First-principles data

* amorphous InGaO_x (In/Ga = 3/1), In atom (bonded to 6 O; 3.01 Å from the defect) at an O vacancy with one H 2.3 Å away (charge -1; as H on metal; the missing O was bonded to 4 In; the metals nearest to the vacant site are Ga at 1.6 Å, In at 2.2 Å, In at 2.3 Å, In at 2.6 Å and In at 3.7 Å): DFT-r2SCAN (remark: not checked against measurements; a learned potential made the glass; it may ionize in a larger cell; metals trap two of the electrons, and in HSE06 such forms are almost never as stable as charge +1; without the cell's charged background, about 0.2 eV higher per unit of positive charge; with the core hole its sign may differ) ΔE_B(In 1s, initial state) with respect to the pristine-film In average -0.16 eV, initial-state In 1s core-level binding energy shift relative to the same atom in the defect-free structure -0.28 eV